Simulation summary

1. Si(100) 2×1 with each dimer OH-capped on one atom and H-capped on the other, the OH-capped atoms all on the same side of the row, etch step (*Si)2(*SiH)Si(OH) + HF(g) → (*Si)2SiF(OH) + *SiH2 (HF breaking the Si-Si dimer bond), 1.18 nm² cell: transition-state theory on ωB97M-V//r²SCAN+rVV10 (remark: r2SCAN+rVV10 missed its lab check on barriers; a higher saddle may lie on the way; a lower path may exist) log10 of the rate of crossing the barrier in s⁻¹ (from the gas at 1 Torr, per free site, 250 °C) -9.4, log10 of the rate of crossing the barrier in s⁻¹ (from the gas at 1 Torr, per free site, 600 °C) -4.3, log10 of the rate constant of crossing the barrier in s⁻¹ (from the adsorbed state, 25 °C) -18.7, log10 of the rate constant of crossing the barrier in s⁻¹ (from the adsorbed state, 250 °C) -5.0, log10 of the rate constant of crossing the barrier in s⁻¹ (from the adsorbed state, 600 °C) 2.4
2. α-cristobalite SiO2(101) surface with 4.9 single silanols/nm², etch step (*O)2SnF2 + HF(g) → (*O)SnF3···*OH (HF adding across the Sn-O back bond; once the site has reacted with 1 HF; Sn in place of the reacting Si atom; the site also has a dative bond to *OH), 1.63 nm² cell: transition-state theory on RPBE//r²SCAN+rVV10 (remark: r2SCAN+rVV10 missed its lab check on barriers) log10 of the rate of crossing the barrier in s⁻¹ (from the gas at 1 Torr, per free site, 250 °C) 1.7, log10 of the rate of crossing the barrier in s⁻¹ (from the gas at 1 Torr, per free site, 600 °C) 2.0, log10 of the rate constant of crossing the barrier in s⁻¹ (from the adsorbed state, 25 °C) 8.8
3. H-covered Ge(100)-(2×1) at 1 ML (one H per dimer atom), reaction Ge-H* + TiCl4 → Ge-TiCl3* + HCl (ligand exchange on a hydrogen-ended surface), 1.28 nm² cell: transition-state theory on RPBE//r²SCAN+rVV10 (remark: not checked against measurements) log10 of the rate of crossing the barrier in s⁻¹ (from the gas at 1 Torr, per free site, 100 °C) -24.3, log10 of the rate of crossing the barrier in s⁻¹ (from the gas at 1 Torr, per free site, 200 °C) -18.8, log10 of the rate of crossing the barrier in s⁻¹ (from the gas at 1 Torr, per free site, 300 °C) -15.2, log10 of the rate of crossing the barrier in s⁻¹ (from the gas at 1 Torr, per free site, 400 °C) -12.6
4. otherwise H-terminated Si(001)-(2×1), reaction SiH4(g) → SiH3* + H* (dissociative adsorption; SiH3 goes to the Ge atom and H to the Si atom) at the two atoms of one dimer (bare Si and bare Ge), 2.36 nm² cell: transition-state theory on RPBE//r²SCAN+rVV10 (remark: r2SCAN+rVV10 missed its lab check on barriers) log10 of the rate of crossing the barrier in s⁻¹ (from the gas at 1 Torr, per free site, 400 °C) -0.6, log10 of the rate of crossing the barrier in s⁻¹ (from the gas at 1 Torr, per free site, 600 °C) 0.3, log10 of the rate of crossing the barrier in s⁻¹ (from the gas at 1 Torr, per free site, 800 °C) 0.9, log10 of the rate of crossing the barrier in s⁻¹ (from the gas at 1 Torr, per free site, 1000 °C) 1.3
5. beta-Si3N4 (0001) surface, 6.0 NH2/nm² + 6.0 NH/nm², reaction N-SiH2Cl* + N2H4 → N-SiH2(NHNH2)* + HCl (co-reactant's ligand exchange; following N-H* + SiH2Cl2 → N-SiH2Cl* + HCl; the grafted Si is bonded to one NH of the surface), 1.50 nm² cell: transition-state theory on RPBE//r²SCAN+rVV10 (remark: r2SCAN+rVV10 missed its lab check on barriers; the products lie above the transition state) log10 of the rate of crossing the barrier in s⁻¹ (from the gas at 1 Torr, per free site, 100 °C) -10.5, log10 of the rate of crossing the barrier in s⁻¹ (from the gas at 1 Torr, per free site, 200 °C) -8.2, log10 of the rate of crossing the barrier in s⁻¹ (from the gas at 1 Torr, per free site, 300 °C) -6.7, log10 of the rate of crossing the barrier in s⁻¹ (from the gas at 1 Torr, per free site, 400 °C) -5.6